Simulation summary

cesium tin fluoride(010) surface (Pnma), 9.0 Å thick layer
functional: GGA-PBEsol
surface energy: 0.1 J/m²

GeSiC(010) surface (Cm), 5.0 Å thick layer
functional: r²SCAN
surface energy: 1.4 J/m²

VPd (P4/nmm), (100) surface, 4.6 Å film
functional: PET-OMat-S (machine-learned potential)
surface energy: 1.7 J/m²

V5Pt4Ni(101) surface (P4/mmm), 10.5 Å thick layer
functional: HSE
remark: doubtful: it includes the strain energy of another functional's geometry
surface energy: 2.8 J/m²

BaCaAg2Zn2(11-20) surface (P-3m1), 4.7 Å thick layer
functional: GGA-PBEsol
surface energy: 0.8 J/m²

Zr3PtNi2Zn3(10-10) surface (P-62m), 18.0 Å thick layer
functional: HISS
remark: doubtful: it includes the strain energy of another functional's geometry
surface energy: 2.2 J/m²

K2PtH4 (P42/mnm), (100) surface, 8.3 Å film
functional: TM
remark: doubtful: it includes the strain energy of another functional's geometry
surface energy: 0.3 J/m²

CuInSn(101) surface (P4_2/mmc), 7.3 Å thick layer
functional: MACE-MPA-0 (machine-learned potential)
surface energy: 0.5 J/m²

MnIr2Al3 (P4/mmm), (101) surface, 11.2 Å film
functional: HSE12
remark: doubtful: it includes the strain energy of another functional's geometry
surface energy: 2.3 J/m²

YCuS2(001) surface (P2_12_12_1), 6.2 Å thick layer
functional: r²SCAN+D3(BJ)-ATM
surface energy: 0.7 J/m²

CdSn4Te5(100) surface (I4/m), 9.8 Å thick layer
functional: HSE
remark: doubtful: it includes the strain energy of another functional's geometry
surface energy: 0.2 J/m²

TiTaW2(110) surface (F-43m), 9.0 Å thick layer
functional: GGA-PBEsol
surface energy: 2.8 J/m²

MgBiO3(11-20) surface (R-3), 8.4 Å thick layer
functional: MS0
remark: doubtful: it includes the strain energy of another functional's geometry
surface energy: 0.9 J/m²

Mg5Pt6In(001) surface (Immm), 18.8 Å thick layer
functional: r²SCAN
surface energy: 1.6 J/m²

Cs2PbCl2Br2(100) surface (I4/mmm), 11.2 Å thick layer
functional: r²SCAN
surface energy: 0.1 J/m²

RaAg2SnSe4(100) surface (I222), 10.5 Å thick layer
functional: GGA-PBEsol
remark: doubtful: the cells may differ in a second way, such as a distortion that only some of them made, so their differences needn't come from the stated change
surface energy: 0.3 J/m²

Pd8InAl2(100) surface (C2/m), 12.9 Å thick layer
functional: HSE12
remark: doubtful: it includes the strain energy of another functional's geometry
surface energy: 1.6 J/m²

Hf2ZrTiN2 (Amm2), (010) surface, 11.2 Å film
functional: LDA
remark: doubtful: it includes the strain energy of another functional's geometry
surface energy: 2.7 J/m²

MgY2Ag(110) surface (P4/mmm), 7.8 Å thick layer
functional: r²SCAN+SOC
remark: doubtful: it includes the strain energy of another functional's geometry
surface energy: 1.1 J/m²

YScAu2Ga2(11-20) surface (P-3m1), 6.6 Å thick layer
functional: GGA-PBEsol
surface energy: 1.6 J/m²

half-Heusler TiRhSb (F-43m), (110) surface, 6.4 Å film
functional: r²SCAN
surface energy: 1.7 J/m²

PbSn2Se2Te(11-20) surface (P3m1), 4.3 Å thick layer
functional: HSE
surface energy: 0.1 J/m²

ordered W0.5Mo0.5C(100) surface (Imm2), 4.3 Å thick layer
functional: HSE
remark: doubtful: it includes the strain energy of another functional's geometry
surface energy: 4.1 J/m²

BaMg2PtAu(100) surface (I4mm), 8.7 Å thick layer
functional: GGA-PBEsol
surface energy: 0.9 J/m²

MgPt8 (I4/mmm), (110) surface, 11.7 Å film
functional: rev-vdW-DF2
remark: doubtful: it includes the strain energy of another functional's geometry
surface energy: 2.2 J/m²

Li2TlAsS4(100) surface (I-42m), 9.9 Å thick layer
functional: PET-MAD-S 1.6 (machine-learned potential)
surface energy: 0.3 J/m²

RbLiPdF6 (P312), (11-20) surface, 7.9 Å film
functional: GGA-PBEsol
surface energy: 0.8 J/m²

β-USi2 (P6/mmm), (11-20) surface, 8.0 Å film
functional: GGA-PBEsol
surface energy: 1.5 J/m²

Ca2BiSb (R3m), (11-20) surface, 9.8 Å film
functional: HSE
remark: doubtful: it includes the strain energy of another functional's geometry
surface energy: 0.7 J/m²

Ta4Rh5In(110) surface (P4/mmm), 8.1 Å thick layer
functional: MACE-MPA-0 (machine-learned potential)
surface energy: 2.1 J/m²

VMo2(110) surface (Cmcm), 12.0 Å thick layer
functional: PET-MAD-S 1.6 (machine-learned potential)
surface energy: 3.5 J/m²

CsRbCaCl4(100) surface (I4mm), 13.3 Å thick layer
functional: PET-MAD-S 1.6 (machine-learned potential)
surface energy: 0.2 J/m²